Calculated properties

amorphous InGaZnO4 of low density (5.24 g/cm³), O atom (bonded to 2 In and 1 Zn; 2.82 Å from the defect) at interstitial H (charge +1; as a hydroxyl; nearest metals Ga at 2.5 Å, Zn at 2.7 Å, In at 2.9 Å, Ga at 3.0 Å and In at 3.0 Å)
functional: r2SCAN meta-GGA
remark: such values missed their lab check; a learned potential made the glass
quadrupole coupling C_Q of ¹⁷O: 4.91 MHz
field-gradient asymmetry η: 0.54